Computed values

Compound & Case & Method & Remark & Infrared band strength per cell for out-of-plane polarisation [km/mol] \\
\hline
α-cristobalite SiO$_2$(101) surface with 4.9 single silanol groups per nm² & band of the bend of CH bonded to two C and Ru (the 2nd highest in wavenumber of 5 such; one mode per cell) at the reacting site before the step O-Ru(C5H5)* + H2O → O-Ru(OH)* + CpH (earlier: RuCp2 binds at O-H and loses Cp as CpH), 1.6 nm² cell & DFT (PBEsol) & not checked against measurements & 0.0 \\